- AuCr₂HS₄ (P-6m2): r2SCAN field gradient Vzz (Au) -47.4 ×10²¹ V/m², field gradient's asymmetry (Au) 0.00, quadrupole coupling size (Au) 628 MHz, highest NQR line (Au) 314 MHz
- Sr2IrPt3Si4 (P-4m2): r2SCAN quadrupole coupling size (Ir) 116 MHz, highest NQR line (Ir) 57.9 MHz
- Cr4GeC2As (P-6m2): r2SCAN bulk modulus 136 GPa
- BiSb₃O₉ (P2₁/m), Gd_Bi, in equilibrium with the competing phases the host would decompose into: r2SCAN with HSE06 band edges formation energy with Fermi level at valence band top (charge 0) 0.09 eV
- Ta₂WFe intermetallic (Fm-3m): r2SCAN Curie Weiss temperature 390 K
- Zr₂Co₄Ga₃ intermetallic (Cmce): r2SCAN + spin-orbit coupling magnetic anisotropy constant 0.12 MJ/m³, magnetic anisotropy energy 0.023 meV per magnetic atom
- molybdenite (molybdenum disulphide) (P6₃/mmc), B_Mo: HSE06 (remark: further charges may be stable) zero phonon line (electron capture at charge 0) 1.03 eV, relaxation energy (electron capture at charge 0) 0.05 eV, emission peak if radiative (electron capture at charge 0) 0.97 eV, emission width at 300 K (electron capture at charge 0) 0.12 eV
- NiSnOS (P-1): r2SCAN sizes of spin moments (with spin-orbit coupling, Ni) 1.29 μB
- strontium gallium oxide Sr₅Ga₆O₁₄ (P2₁/c), Gaᵢ, Δμ at the growth limit of lowest defect ΔH_f: r2SCAN with HSE06 band edges (remark: further charges may be stable) formation energy with Fermi level at valence band top (charge +1) -0.14 eV
- yttrium copper silicide Y₂Cu₂Si (C2/c): r2SCAN field gradient Vzz (Y) 4.50 ×10²¹ V/m², field gradient's asymmetry (Y) 0.77, field gradient Vzz (Cu) 3.48 ×10²¹ V/m², field gradient's asymmetry (Cu) 0.06, quadrupole coupling size (Cu) 18.5 MHz, highest NQR line (Cu) 9.26 MHz
- silver(II) disulfate (P-1): r2SCAN rms displacement at 298 K (Ag, a) 0.120 Å, rms displacement at 298 K (Ag, b) 0.125 Å, rms displacement at 298 K (Ag, c) 0.113 Å, rms displacement at 298 K (S, a) 0.126 Å, rms displacement at 298 K (S, b) 0.125 Å, rms displacement at 298 K (S, c) 0.122 Å
- La₂IrPdCu intermetallic (P4/nmm): r2SCAN field gradient Vzz (Ir) 9.59 ×10²¹ V/m², field gradient's asymmetry (Ir) 0.00, quadrupole coupling size (Ir) 189 MHz, highest NQR line (Ir) 94.6 MHz
- TaCoAu intermetallic (Cmcm): r2SCAN + spin-orbit coupling orbital moments (spins along [0 −0.04 1], Ta) -0.009 μB, orbital moments (spins along [0 −0.04 1], Co) 0.075 μB, orbital moments (spins along [032], Ta) -0.007 μB, orbital moments (spins along [032], Co) 0.072 μB
- Cu₃TaTe₄ (110) [P-43m]/AlSb (110) [F-43m] interface: r2SCAN+rVV10 work of separation 0.44 J/m²
- strontium magnesium fluoride Sr₄Mg₆F₁₉ (I23), 300 K: r2SCAN frequency below which heat is carried (50%) 49 cm-1, frequency below which heat is carried (90%) 343 cm-1
- silver indium aluminum selenide Ag₃InAl₂Se₆ (I-4), holes: HSE06 + spin-orbit coupling highest power factor over relaxation time (600 K) 18 ×10¹⁰ W/(m K² s)
- LaCo₂Al₃ intermetallic (Cmcm): r2SCAN + spin-orbit coupling magnetic anisotropy constant 0.080 MJ/m³, magnetic anisotropy energy 0.025 meV per magnetic atom
- potassium lithium neptunium sulfide KLi₃Np₂S₆ (C2/m): r2SCAN band centre from the valence band top (filled shells, S 3p) -2.06 eV
- Mg₈Pt₂Ag intermetallic (Imm2): r2SCAN field gradient Vzz (Pt) 3.93 ×10²¹ V/m², field gradient's asymmetry (Pt) 0.54
- CaLa₄Zn intermetallic (P4/mmm): r2SCAN field gradient Vzz (Ca) -0.74 ×10²¹ V/m², field gradient's asymmetry (Ca) 0.73, quadrupole coupling size (Ca) 0.726 MHz, highest NQR line (Ca) 0.147 MHz, field gradient Vzz (Zn) -1.55 ×10²¹ V/m², field gradient's asymmetry (Zn) 0.36
- Cs₂I₄O₁₁ (P2₁/c), V_Cs, 4e (0.12, 0.25, 0.06): r2SCAN with HSE06 band edges transition level above valence band (0/-1) 0.98 eV, transition level below conduction band (0/-1) 3.35 eV
- LuCuO2 (P63/mmc): GW (G0W0 from r2SCAN) calculated least direct gap 4.31 eV, quasiparticle weight at valence top 0.69, quasiparticle weight at conduction bottom 0.76, calculated band gap with spin-orbit coupling 4.02 eV, calculated least direct gap with spin-orbit coupling 4.27 eV
- Al2O3 (C2/m), S migration by the vacancy mechanism, θ-phase, on O's site, paired with a vacancy of O, charge 0: r2SCAN (remark: only the highest hops were relaxed with spin polarisation) migration barrier (at least along [0 1 0]) 4.04 eV
- La₅IrAu₂ intermetallic (Pbam), 193Ir Mössbauer spectrum: r2SCAN quadrupole splitting (Ir) -1.44 mm/s, field gradient Vzz (Ir) -9.32 ×10²¹ V/m², field gradient's asymmetry (Ir) 0.17